Computed values

Formula	System	Functional	Remark	Result
amorphous HfO2 with 6.7 OH per nm²	reaction Hf(NMe2)4 → HfC8H24N4(H)* (in which the surface's O-H bond parts, with what it took from the surface in brackets; Hf(NMe2)4 = tetrakis(dimethylamido)hafnium) at a full inhibitor layer of dichlorodimethylsilane (bound by SiMe2Cl2 + H* → SiC2H6Cl* + HCl; 3.3 per nm²), less one molecule per cell,, 1.19 nm² cell	r2SCAN+rVV10	not checked against measurements; a product has no bond to the surface, and might desorb; one patch of a glass that a learned potential made	energy change of reaction from isolated reactants to adsorbed products -0.60 eV
methylated amorphous SiO2 with 2.8 × 10¹⁴ Si-CH3/cm² and 1.4 × 10¹⁴ OH/cm² (SiOCH model)	reaction AlH3(NMe3) → AlH3* + NMe3 (AlH3(NMe3) = trihydrido(trimethylamine)aluminium) at a full inhibitor layer of (dimethylamino)trimethylsilane (bound by SiMe3(NMe2) + H* → SiC3H9* + C2H7N; 0.7 per nm²), 1.45 nm² cell	optB88-vdW//r2SCAN+rVV10	not checked against measurements; one patch of a glass that a learned potential made; the slab may have a lower form	energy change of reaction from isolated reactants to adsorbed products 0.02 eV; net reaction energy with reactants and products at infinite separation 0.53 eV
TiN(100) (clean surface)	reaction Ru(tmm)(CO)3 → Ru(tmm)(CO)2* + CO* (Ru(tmm)(CO)3 = tricarbonyl(trimethylenemethane)ruthenium) at a full inhibitor layer of pinacolborane (bound by HBpin → HBpin*; 2.2 per nm²), 1.78 nm² cell	optB88-vdW//r2SCAN+rVV10	not checked against measurements	energy change of reaction from isolated reactants to adsorbed products 0.42 eV
amorphous Si3N4 with 4.3 NH2 and 4.3 NH per nm²	reaction N-H* + Ru(dmpd)2 → N-Ru(dmpd)* + Hdmpd (Ru(dmpd)2 = bis(2,4-dimethylpentadienyl)ruthenium), 1.16 nm² cell	rev-vdW-DF2//r2SCAN+rVV10	not checked against measurements; its edge-sharing tetrahedra may be unusually reactive; one patch of a glass that a learned potential made; the slab has a lower form	reaction energy from the separated reactants to the separated products, with the surface annealed 0.73 eV
bare Ru(0001)	reaction [C8H17S]* + HfCl4 → Cl* + [C8H17S]HfCl3 at a full inhibitor layer of 1-octanethiol (bound by OctSH → C8H17S* + ½ H2; 5.7 per nm²), less one molecule per cell,, 1.57 nm² cell	rev-vdW-DF2//r2SCAN+rVV10	not checked against measurements; the reference layer relaxed to a lower form	net reaction energy with reactants and products at infinite separation 2.16 eV
clean molybdenum (110) surface	reaction MoF6 → MoF5* + F* at a full inhibitor layer of butanal (bound by butanal → C4H7O* + ½ H2; 5.9 per nm²), less one molecule per cell,, 1.54 nm² cell	r2SCAN+rVV10	not checked against measurements; other bonds change too; the inhibitors move aside, over an unknown barrier	energy change of reaction from isolated reactants to adsorbed products -2.67 eV
clean tungsten (110) surface	reaction SiH2I2 → SiH2I* + I* at a full inhibitor layer of butanethiol (bound by BuSH → C4H9S* + ½ H2; 6.1 per nm²), 1.48 nm² cell	r2SCAN+rVV10	not checked against measurements; other bonds change too; the inhibitors move aside, over an unknown barrier	energy change of reaction from isolated reactants to adsorbed products -0.45 eV
clean copper (111) surface	reaction CoCp(CO)2 → Co(C5H5)(CO)* + CO* (CoCp(CO)2 = dicarbonyl(cyclopentadienyl)cobalt) at a full inhibitor layer of butanethiol (bound by BuSH → C4H9S* + ½ H2; 6.1 per nm²), less one molecule per cell,, 1.48 nm² cell	optB88-vdW//r2SCAN+rVV10	not checked against measurements	energy change of reaction from isolated reactants to adsorbed products 1.32 eV
Si(110), with one H on each top Si atom	reaction Si3H8 → SiH2(SiH3)* + SiH3* (opening one of the surface's Si-Si bonds), 1.25 nm² cell	HSE06-D3(BJ)//r2SCAN+rVV10	not checked against measurements	ΔE_rxn (separated reactants → adsorbed products, surface annealed) 0.39 eV
amorphous MoO3 with 4.1 OH per nm² (a model of molybdenum's native oxide)	reaction MoCl5 → MoCl4* + Cl* at a full inhibitor layer of butylphosphonic acid (bound by BuPO3H2 + OH* → PC4H10O3* + H2O; 3.4 per nm²), 1.46 nm² cell	rev-vdW-DF2//r2SCAN+rVV10	not checked against measurements; a product has no bond to the surface, and might desorb; a surface atom is drawn up, over an unknown barrier; may be too low, as electrons probably enter the slab's coarsely sampled conduction band; one patch of a glass that a learned potential made	energy change of reaction from isolated reactants to adsorbed products -1.54 eV